PET-OMat-S (machine-learned potential) gives the V_Mo^{×} defect (site 2 of 2) in trigonal TiMo2PtS8 (No. 156) (36-atom supercell, referenced to the pure elements) (remark: doubtful: it includes the strain energy of another functional's geometry) a defect formation energy of 5.78 eV.
optB88-vdW gives a neutral As vacancy (next to 1 Al and 3 In) in In2AlPAs2 (Cm) (36-atom cell, from the pure elements) (remark: doubtful: it includes the strain energy of another functional's geometry) a defect formation energy of 2.45 eV.
revPBE predicts that the (010) surface of CoB4 (Pnnm) (10.6 Å film) has a density of states within about 0.2 eV of the Fermi level of 0.390 states/eV per atom.
PBE+D3(BJ) gives a neutral Se vacancy (next to 3 W) in WVS2Se2 (P3m1) (24-atom cell, from the pure elements) a defect formation energy of 2.92 eV.
PBE gives monoclinic WNbGeSi3 (No. 6) a density of states within about 0.4 eV of the Fermi level of 0.258 states/eV per atom.
r2SCAN predicts that monoclinic In4GaAlN6 (No. 8) has a mean electron mass of 0.11 m_e.
r2SCAN gives a (010)-oriented surface of monoclinic NiCu5 (No. 12) (15.1-Å-thick slab) (remark: doubtful: it includes the strain energy of another functional's geometry) a surface energy of 1.86 J/m2.
PBE predicts that the (001) surface of CeFeNiSi (Cmcm) (4.0 Å film) has a mean distance to the nearest neighbour of 2.250 Å, a distance between the film's outermost nuclei of 2.822 Å and a shortest distance between two atoms of 2.211 Å.
PBEsol gives a (0001)-oriented surface of C40 TaSi2 (No. 181) (11.0-Å-thick slab) a density of states within about 0.2 eV of the Fermi level of 0.725 states/eV per atom.
PBEsol gives the (100) surface of Al2Ga3P5 (I-4m2) (7.8 Å film) an electron affinity of 4.28 eV.
RPBE predicts that the P_Se defect in tetragonal CdCr2Se4 (No. 141) (substitution level 1/16) has a net spin moment of the cell of 23 μB and a largest spin moment on one atom of 3.172 μB.
PET-OMat-S (machine-learned potential) gives orthorhombic Ga2AlN3 (No. 44) a volume of 11.4 Å³/atom.